First-principles data

1. monoclinic InAlTe$_3$ in Cc: PBEsol bulk modulus B$_0$ 23 GPa
2. orthorhombic Rb$_2$NiS$_2$ in Immm, As incorporated on the S sublattice, 12.5% As doping: r2SCAN calculated occupied-unoccupied gap 0.458 eV
3. Ta2Cr in I4/mmm, Sb substituting for Cr, 1 in 9: OFR2 (remark: doubtful: it includes the strain energy of another functional's geometry) substitutional energy 0.74 eV
4. monoclinic In$_7$As$_3$Sb$_4$ in C2/m, Hg incorporated on the In sublattice (next to 1 As and 5 Sb), 1 in every 21 substituted: HISS average DOS within approximately ±0.4 eV of the Fermi level 0.385 states/eV per atom